[optB86b-vdW] NbTaHf2C4 in C2/m: average DOS within approximately ±0.4 eV of the Fermi level = 0.295 states/eV per atom
[PW91] indium(III) nitride (InN), (11-20) facet, slab thickness = 7.1 Å: calculated bandgap = 0.60 eV [observed: bulk InN (P63mc): band gap = 0.7 eV (300 K, direct)]
[r²SCAN] A15 GaNb3 in Pm-3n: average DOS within approximately ±0.4 eV of the Fermi level = 1.211 states/eV per atom
[GGA-PBE] ZrMnAuIn in P4mm, (110) surface, 7.4 Å film: work function Φ = 4.13 eV
[r²SCAN] alpha-cristobalite silicon dioxide in P4_12_12, neutral vacant O site (Va_O), 24 atoms/cell: calculated max. energy gap near EF = 6.052 eV, calculated gap between the highest occupied and lowest unoccupied levels = 6.052 eV [observed: undoped SiO2 (amorphous, fused silica): band gap = 9.0 eV (298 K)]
[GGA-PBE] Ga2NbSc in P4/mmm, (110) facet, slab thickness = 4.1 Å: average DOS within approximately ±0.2 eV of the Fermi level = 0.833 states/eV per atom
[r²SCAN] MoSeTe in R3m, atomically thin sheet, 2-layer slab (remark: doubtful): electron affinity χ = 4.79 eV
[GGA-PBE] Al5Rh2 in P6_3/mmc: average DOS within approximately ±0.4 eV of the Fermi level = 0.172 states/eV per atom
[r²SCAN] NiLaBN in P4/nmm, substitutional Fe on the Ni site (Fe_Ni), 1/8 substitution (remark: doubtful: it includes the strain energy of another functional's geometry): substitutional energy = 0.61 eV
[r²SCAN] B27-titanium monoboride, neutral interstitial O atom (O_i), 32 atoms/cell: displacement d_max of the most displaced host atom = 0.398 Å
[GGA-PBEsol] AlFeF5 in Immm, (100) facet, slab thickness = 7.2 Å: net magnetic moment μ = 0.57 μ_B/atom
[GGA-PBEsol] Sc3InN4 in R-3m, Ge substituting for In, 1 in 4: cell parameter a = 3.183 Å, c-axis length = 30.94 Å, avg. dopant–NN distance (6 neighbors) = 2.134 Å, relative change in volume per atom = -1.968 %